Simulation summary

At the r2SCAN+rVV10 level, initially bare monoclinic WO3(001), after adsorbing 1.8 HCl per nm² (1.08 nm² cell) (remark: from a provisional projection) shows an initial mean ICOHP of intact W–O backbonds, surface W later bonded to 1 added Cl of -6.62 eV and a back-bond strength as mean ICOHP after modification, intact W–O bonds of surface W bonded to 1 added Cl of -6.86 eV.
According to r2SCAN+rVV10, hexagonal La₂O₃(0001) dosed from the pristine state to 11.6 adsorbed HF per nm² (cell area 1.20 nm²) (remark: a rebuilt layer, which a real surface needn't reach; from a provisional projection) has an initial mean ICOHP of intact La–O backbonds, surface La later bonded to 3 added F of -3.49 eV and a back-bond strength as mean ICOHP after modification, intact La–O bonds of surface La bonded to 3 added F of -3.43 eV.